corundum (aluminium oxide), (N$_{\mathrm{O}}$–Ga$_{\mathrm{Al}}$) defect complex, charge -1, atom: Al with 1 N at 1.82 Å and 5 O at 1.87 to 2.02 Å, 1.8 Å from the defect / PBEsol ΔSCF on r2SCAN geometries (remark: such values missed their lab check, which had only other elements) / Al 2p core-electron binding energy shift (ΔCEBE) relative to the pristine lattice -1.07 eV